Calculated properties

Compound; Symmetry; Method; Remark; Energy of mixing from CaTiO3 and SrTiO3 in the I4/mcm structure [meV/atom]
SrCaTi2O6; I-42m; r²SCAN; doubtful: the cell and its end members may not have kept one structure; 7.884